{"formula": "Sc3Zr6Ga2Ge6Te", "sg": "Pnma", "xc": "r2SCAN+rVV10", "density [g/cm3]": 6.59, "formation energy ΔEcp relative to the most competing phases [meV per atom]": 86, "cohesive energy Ec [eV/atom]": 5.41, "N(EF) [per eV per atom]": 0.41}
{"formula": "V3Ni10Cu5Pb2", "sg": "P-4m2", "xc": "r2SCAN", "density [g/cm3]": 9.29, "formation energy ΔEcp relative to the most competing phases [meV per atom]": 67, "cohesive energy Ec [eV/atom]": 4.35, "N(EF) [per eV per atom]": 0.61}
{"formula": "LiLa3GeS7", "sg": "P63", "xc": "r2SCAN+rVV10", "density [g/cm3]": 4.44, "formation energy ΔEcp relative to the most competing phases [meV per atom]": -37, "cohesive energy Ec [eV/atom]": 5.28, "experimental value": "density = 4.442 g/cm³ (hexagonal, X-ray density)"}
{"formula": "RbSc10O3", "sg": "R3m", "xc": "r2SCAN", "density [g/cm3]": 3.47, "formation energy ΔEcp relative to the most competing phases [meV per atom]": 105, "cohesive energy Ec [eV/atom]": 4.81, "N(EF) [per eV per atom]": 0.42}
{"formula": "Sr7FeTa4V4O24", "sg": "P1, triclinic", "xc": "r2SCAN+U", "density [g/cm3]": 6.59, "formation energy ΔEcp relative to the most competing phases [meV per atom]": 34}
{"formula": "PtZr2N2", "sg": "P-3m1", "xc": "r2SCAN", "density [g/cm3]": 8.89, "formation energy ΔEcp relative to the most competing phases [meV per atom]": 280, "cohesive energy Ec [eV/atom]": 6.71, "N(EF) [per eV per atom]": 0.07}
{"formula": "Rh5Cd2SiB2", "sg": "Pmmm, orthorhombic", "xc": "r2SCAN", "density [g/cm3]": 9.95, "formation energy ΔEcp relative to the most competing phases [meV per atom]": 40, "cohesive energy Ec [eV/atom]": 5.09, "N(EF) [per eV per atom]": 0.34}
{"formula": "Hf2ZrSe6", "sg": "P-3m1, trigonal", "xc": "r2SCAN+D4", "density [g/cm3]": 6.59, "formation energy ΔEcp relative to the most competing phases [meV per atom]": 1}
{"formula": "NbV2O6", "sg": "Pmn21", "xc": "r2SCAN", "density [g/cm3]": 5.07, "formation energy ΔEcp relative to the most competing phases [meV per atom]": 4, "cohesive energy Ec [eV/atom]": 6.40, "N(EF) [per eV per atom]": 0.15}
{"formula": "CuAlF4", "sg": "P21/c", "xc": "r2SCAN", "density [g/cm3]": 3.71, "formation energy ΔEcp relative to the most competing phases [meV per atom]": 125, "cohesive energy Ec [eV/atom]": 4.75}
{"formula": "Ba3HfTi2O9", "sg": "P-3m1, trigonal", "xc": "r2SCAN", "density [g/cm3]": 6.90, "formation energy ΔEcp relative to the most competing phases [meV per atom]": 8, "cohesive energy Ec [eV/atom]": 6.64}
{"formula": "Cs4SnGeSi2", "sg": "C2/c, monoclinic", "xc": "r2SCAN+rVV10", "density [g/cm3]": 4.15, "formation energy ΔEcp relative to the most competing phases [meV per atom]": 31, "cohesive energy Ec [eV/atom]": 2.80}
{"formula": "Ba5BiMo4O8F21", "sg": "P1, triclinic", "xc": "r2SCAN", "density [g/cm3]": 5.07, "cohesive energy Ec [eV/atom]": 5.10}
{"formula": "TiNbB4", "sg": "P6/mmm, hexagonal", "xc": "r2SCAN", "density [g/cm3]": 5.75, "formation energy ΔEcp relative to the most competing phases [meV per atom]": -4, "cohesive energy Ec [eV/atom]": 6.91, "N(EF) [per eV per atom]": 0.23}
{"formula": "Ti2TaPbC2", "sg": "P6_3/mmc, hexagonal", "xc": "r2SCAN", "density [g/cm3]": 10.05, "formation energy ΔEcp relative to the most competing phases [meV per atom]": 18, "cohesive energy Ec [eV/atom]": 6.64, "N(EF) [per eV per atom]": 0.53}
{"formula": "BiGeTe3", "sg": "C2/m, monoclinic", "xc": "r2SCAN+rVV10", "density [g/cm3]": 6.39, "formation energy ΔEcp relative to the most competing phases [meV per atom]": -26, "cohesive energy Ec [eV/atom]": 3.01}
{"formula": "CeBN2", "sg": "P-1, triclinic", "xc": "r2SCAN", "density [g/cm3]": 6.06, "formation energy ΔEcp relative to the most competing phases [meV per atom]": 8, "cohesive energy Ec [eV/atom]": 6.47}
{"formula": "InSnO2", "sg": "R-3m", "xc": "r2SCAN", "density [g/cm3]": 6.98, "formation energy ΔEcp relative to the most competing phases [meV per atom]": 107, "cohesive energy Ec [eV/atom]": 4.24, "N(EF) [per eV per atom]": 0.12}
{"formula": "RbAl6Si2F27", "sg": "P63/mmc", "xc": "r2SCAN", "density [g/cm3]": 2.51, "formation energy ΔEcp relative to the most competing phases [meV per atom]": 33, "cohesive energy Ec [eV/atom]": 5.22}
{"formula": "Sr3AlSb3", "sg": "Cmce, orthorhombic", "xc": "r2SCAN+rVV10", "density [g/cm3]": 4.56, "formation energy ΔEcp relative to the most competing phases [meV per atom]": -25, "cohesive energy Ec [eV/atom]": 3.64, "experimental value": "density = 4.58 g/cm³ (theoretical density from unit cell)"}
{"formula": "V46PbBi", "sg": "P4/mmm, tetragonal", "xc": "PBEsol", "density [g/cm3]": 7.14, "formation energy ΔEcp relative to the most competing phases [meV per atom]": 35, "N(EF) [per eV per atom]": 1.45}
{"formula": "PdV2F12", "sg": "P21", "xc": "r2SCAN+U+rVV10", "density [g/cm3]": 3.90, "formation energy ΔEcp relative to the most competing phases [meV per atom]": -15}
{"formula": "YHf4Ta4N10", "sg": "P2/m, monoclinic", "xc": "r2SCAN", "density [g/cm3]": 12.18, "cohesive energy Ec [eV/atom]": 7.31, "N(EF) [per eV per atom]": 0.29}
{"formula": "infinite-layer CaCuO2", "xc": "r2SCAN+U", "density [g/cm3]": 4.82, "formation energy ΔEcp relative to the most competing phases [meV per atom]": 13}
{"formula": "VFeRuAl", "sg": "F-43m", "xc": "r2SCAN", "density [g/cm3]": 7.89, "formation energy ΔEcp relative to the most competing phases [meV per atom]": 30, "cohesive energy Ec [eV/atom]": 5.28}
{"formula": "Ag2Au3Sc5O10", "sg": "Cmcm, orthorhombic", "xc": "r2SCAN", "density [g/cm3]": 7.17, "formation energy ΔEcp relative to the most competing phases [meV per atom]": 5, "cohesive energy Ec [eV/atom]": 5.70}
{"formula": "TiAl (titanium monoaluminide)", "sg": "R-3m, rhombohedral", "xc": "r2SCAN", "density [g/cm3]": 3.86, "formation energy ΔEcp relative to the most competing phases [meV per atom]": 40, "cohesive energy Ec [eV/atom]": 4.54, "N(EF) [per eV per atom]": 0.42, "experimental value": "TiAl (L1_0, P4/mmm): cohesive energy = 4.51 eV per atom; TiAl (P4/mmm): density = 3.91 g/cm³"}
{"formula": "Li10BaLa4Al4SiO20", "sg": "Cm", "xc": "PBE0", "density [g/cm3]": 4.43, "formation energy ΔEcp relative to the most competing phases [meV per atom]": 38}
{"formula": "IrPtSn2", "sg": "P-3m1, trigonal", "xc": "optB86b-vdW", "density [g/cm3]": 12.97, "formation energy ΔEcp relative to the most competing phases [meV per atom]": -10, "N(EF) [per eV per atom]": 0.40}
{"formula": "Cu2CdSiS4", "sg": "Pc, monoclinic", "xc": "r2SCAN+rVV10", "density [g/cm3]": 4.34, "formation energy ΔEcp relative to the most competing phases [meV per atom]": 13, "cohesive energy Ec [eV/atom]": 3.96, "experimental value": "Cu2CdSiS4 (low-temperature, orthorhombic, Pmn21): density = 4.2621 g/cm³ (X-ray density)"}
{"formula": "MgCd2BeS4", "sg": "I-4, tetragonal", "xc": "r2SCAN+rVV10", "density [g/cm3]": 3.78, "formation energy ΔEcp relative to the most competing phases [meV per atom]": 41, "cohesive energy Ec [eV/atom]": 3.67}
{"formula": "Ba2Ca3Bi3", "sg": "P6_3/mcm, hexagonal", "xc": "r2SCAN+rVV10", "density [g/cm3]": 5.59}